First-principles data

Crystal  Theory  Remark  Result
CaHfO3 on a GaN substrate  r2SCAN meta-GGA  a learned potential made the glass  density of the insulating layer 5.96 g/cc; insulator's high-frequency relative permittivity ε_∞ 3.48
hexagonal TaS2(0001)/hexagonal Zr5Al3C(10-10) junction  r2SCAN+rVV10  -  work of separation W_sep 2.13 J/m²; minimum atom–atom distance between film and substrate 2.21 Å; V_CPD 1.41 eV